Within r²SCAN, the (110) surface of NiAgCu2 (space group P4mm) (7.6 Å film) is found to have an E_surf of 1.55 J/m^2.
Within r²SCAN, the (0001) surface of Li2AgP (space group P63/mmc) (7.7 Å film) is found to have a computed min. direct gap of 0.483 eV.
The point defect Zn(Ga) in gallium monoarsenide (space group P-3m1, No. 164) (1 in 18) was studied in LDA, where its near-Fermi-level density of states (DOS, window half-width ≈ 0.4 eV) equals 0.480 states/eV per atom.
The point defect In(Ag) in γ-CuTi-type AgTi (6.25% In) was studied in LDA, where its near-Fermi-level density of states (DOS, window half-width ≈ 0.4 eV) equals 0.602 states/eV per atom.